Simulation summary

DD-PBE0 on HSE06 geometries run on gallium nitride, Be_Ga, charge 0, spin 1/2, about C3v symmetry, nucleus: Ga with 4 N at 1.94 to 1.95 Å, 4.37 Å from the atom with the most spin, mean of 6 alike (remark: the isotropic part lacks core polarization) finished: isotropic ⁶⁹Ga hyperfine coupling a = -6.44 MHz, axial ⁶⁹Ga hyperfine coupling b (A∥ = a + 2b) = 0.85 MHz